MgY2Pd3 in P4/mmm by r²SCAN+SOC → calculated energy gap 0.00 eV
TiIrCuIn in F-43m, #216, on the lattice of ZrIrCuIn by r²SCAN → density of electronic states g(E) within roughly 0.2 eV on either side of the Fermi level 0.843 states/eV per atom, avg. Fermi velocity v_F 2.990 10⁵ m/s